Calculated properties

SnPbSe2 [Pmmn, no. 59]
functional: r2SCAN+rVV10+SOC
calculated minimum vertical band gap: 0.277 eV